| compound | symmetry | functional | net spin moment [μ_B/atom] |
|---|---|---|---|
| HfTiMoC3 | R-3m | GGA-PBEsol | 0.00 |
| Cr5O12 | P2_1/c | r2SCAN+U | 0.00 |
| AlBS3 | Cc | r2SCAN+rVV10 | 0.00 |
| BaPbMnTiO6 | R3m | r2SCAN+U | 0.00 |
| ReOsGaGe2 | I4mm | r2SCAN+rVV10 | 0.00 |
| CdGe8Se2 | P-3m1 | r2SCAN+rVV10 | 0.00 |
| Cu2GaAl3 | P-4m2 | r²SCAN | 0.00 |
| In6SnS8 | Fm-3m | r2SCAN+rVV10 | 0.00 |